Calculated properties

compound  case  theory  remark  only stable charge state within the gap of amorphous InGa$_{3}$Zn$_{2}$O$_{8}$ [e]
near-interfacial Zn_i defect in an a-Al$_{2}$O$_{3}$/a-InGa$_{3}$Zn$_{2}$O$_{8}$ stack  1.6 Å into the amorphous Al2O3 from interface 2, bonded to 4 O at charge +2  HISS  one site in one model; shallow levels aren't counted  2
Hf-on-Ga substitutional defect near the amorphous HfO$_{2}$/amorphous InGa$_{3}$Zn$_{2}$O$_{8}$ heterointerface  0.7 Å into the amorphous InGa3Zn2O8 from interface 2, at a site bonded to 4 O  HSE  one site in one model; shallow levels aren't counted  1